DFT results

We ran HSE06 on r²SCAN geometries on fluorine replacing carbon at the silicon-core 90° Shockley partial basal dislocation in SiC (P6$_{3}$mc, No. 186) (4H polytype, Burgers vector 1/3⟨1-100⟩, line along ⟨11-20⟩, glide plane (0001), core structure: glide set, with the double-period reconstruction, one defect per 12.3 Å of line) (remark: not checked against measurements) and found that its most stable charge state at the dislocation core with the Fermi level at mid-gap is 1 e, its lowest-formation-energy charge state in the bulk crystal, E$_{F}$ at midgap is 1 e, its ε(+1/0) − E$_{VBM}$,bulk at the core is 2.13 eV, its ε(0/-1) − E$_{VBM}$,bulk at the core is 2.42 eV, its charge transition level ε(+3/+1) in the bulk, relative to the VBM is 1.12 eV and its charge transition level ε(+1/0) in the bulk, relative to the VBM is 2.88 eV. We ran HSE06 on r²SCAN geometries on potassium interstitial in amorphous LaAlO$_{3}$ (Fermi level at mid-gap) (remark: not checked against measurements; a learned potential made the glass) and found that its thermodynamically stable charge state is 1 e. We ran HSE06 on r²SCAN geometries on As substituting for Si at the 90° Shockley partial in Si (Fd$\bar{3}$m, No. 227) (Burgers vector 1/6⟨112⟩, line along ⟨110⟩, glide plane (111), core structure: glide set, with the double-period reconstruction, one defect per 15.4 Å of line) (remark: not checked against measurements) and found that its most stable charge state at the dislocation core with the Fermi level at mid-gap is 1 e and its lowest-formation-energy charge state in the bulk crystal, E$_{F}$ at midgap is 1 e. We ran DD-PBE0 on r²SCAN geometries on an extra Zn atom in amorphous TiO2 (Fermi level at mid-gap) (remark: not checked against measurements; a learned potential made the glass) and found that its thermodynamically stable charge state is 2 e. When sodium interstitial in amorphous ZrSiO$_{4}$ (Fermi level at mid-gap) is calculated with HSE06 on r²SCAN geometries (remark: not checked against measurements; a learned potential made the glass), the thermodynamically stable charge state is 1 e. We ran r²SCAN on an extra Cu atom in hydrogenated amorphous silicon, with 10% H (Fermi level at mid-gap) (remark: not checked against measurements; a learned potential made the glass) and found that its thermodynamically stable charge state is 1 e. We ran DD-PBE0 on r²SCAN geometries on an extra Ca atom in organosilicate glass (SiCOH) with one methyl group to each Si (Fermi level at mid-gap) (remark: not checked against measurements; the glass is a bond-switching model) and found that its thermodynamically stable charge state is 2 e. We ran PBEsol on r²SCAN geometries on Na interstitial in a-SiBCN with 8% H (Fermi level at mid-gap) (remark: not checked against measurements; the glass is a bond-switching model; the guest binds to a flaw of the glass in some cells) and found that its thermodynamically stable charge state is 1 e.